Simulation summary

Crystal & Space group & Method & Formation enthalpy [eV per atom] \\
\hline
Li2Ca5(CO3)6·2H2O & P21/c & HSE06+D3 & -2.12 \\
Hf5Tl2B8 & P-6m2 & r²SCAN & -0.84 \\
TeSeO$_4$ & P2$_1$ & optB88-vdW & -0.97 \\
KMg2BiSe & Pnma & HSE06+D3 & -0.90 \\
KCuSc$_2$Se$_4$ (potassium copper scandium selenide) & Cmcm & r²SCAN & -1.58 \\
Li-Pt-Cu compound LiPt$_3$Cu & P3m1 & r²SCAN & -0.32 \\
V-Ru-Ir compound VRu$_3$Ir$_2$ & P-62m & r²SCAN & -0.24 \\
Hg$_9$O$_2$F$_{14}$ & P-3 & r2SCAN+rVV10 & -1.46 \\
Ti$_2$HgO (titanium mercury oxide) & R-3m & r²SCAN & -1.37 \\
ZrC$_8$ (zirconium carbide) & P6/mmm & r²SCAN & 0.17 \\
MgHfO$_3$ (magnesium hafnium oxide) & R-3 & HSE06+D3 & -3.31 \\
Pd-Au-Zn-In compound Pd$_3$AuZn$_3$In & R3m & r²SCAN & -0.47 \\